At the PET-OMAD-S (machine-learned potential) level, the rhombohedral InGaS<sub>3</sub>(11-20) surface (R3c, no. 161) (slab thickness = 9.5 Å) shows a surface energy of 0.41 J/m2.
According to r2SCAN, the tetragonal FeCo<sub>2</sub>Ni<sub>3</sub>(1 1 0) surface (P4mm, no. 99) (slab thickness = 6.9 Å) (remark: doubtful: it includes the strain energy of another functional's geometry) has a surface energy of 2.50 J/m2.
According to r2SCAN, Zn-site Cu (site 1 of 5) in trigonal CdZn<sub>5</sub>O<sub>6</sub> (P3m1, no. 156) (on 1 of 15 sublattice sites) has a total magnetic moment per cell of 1.04 Bohr magnetons and a maximum local spin moment of 0.632 Bohr magnetons.
According to GLLB-SC, hexagonal ordered GaTe<sub>0.5</sub>Se<sub>0.5</sub> (P6<sub>3</sub>mc, no. 186) has a hole effective mass (harmonic mean over directions) of 0.292 m0.